crystal	space group	method	result
francium zinc sulfide Fr2Zn3S4	Ibam	HSE	calculated smallest direct gap 3.53 eV; crystal density 5.27 g cm⁻³; signed distance to the hull of all other phases (positive above) -30 meV/atom
α-cristobalite BeF2	-	r²SCAN	net spin moment 0.00 μ_B/atom